Compound, Case, Theory, Remark, Depth of the bulk valence band maximum below the higher of the two surface vacuum levels [eV], E_vac − E_VBM(bulk) on the side with the lower vacuum level [eV]
unsupported 8-cation-layer Hf0.5Zr0.5O2 (110) slab cleaved from the monoclinic P21/c phase, "hafnium planes alternating with zirconium planes, each surface having 1 oxygen atom(s) per 38 Å² cell replaced with 2 chlorine atoms apiece", r2SCAN+rVV10, the same calculation in HSE06 missed its lab check; the k-mesh can miss a band edge, 8.90, 8.76